First-principles data

crystal; space group; case; functional; remark; computed band gap [eV]
tetragonal BeAl2GeN4; I-42m, no. 121; -; HSE; -; 4.52
monoclinic Zn15SnSi16As16P16; C2, no. 5; spin-unpolarized; r2SCANh; -; 0.63
tetragonal Pd4Cu3Si; I4/mmm, no. 139; -; r²SCAN; -; 0.00
triclinic Ca7Sn16WO32; P1, no. 1; -; HSE; -; 0.41
titanite-type CaAlTaO5; -; -; HSE; -; 5.61
rhombohedral BaZn(CO3)2; R-3, no. 148; -; HSE; -; 5.81
cubic NaBaRhH6; F-43m, no. 216; -; HSE; -; 4.37
orthorhombic CaNi2F6; Pbcn, no. 60; -; HSE; -; 6.27
hexagonal NiPdAs; P-62m, no. 189; -; r²SCAN; -; 0.00
NdPa2O6; P-3m1; -; HSE; 4f levels left out; 0.88
monoclinic CaSc2Te4; C2/m, no. 12; -; r2SCAN+rVV10; -; 0.88
orthorhombic Ba4GaTaO8; Cmmm, no. 65; -; r²SCAN; -; 3.81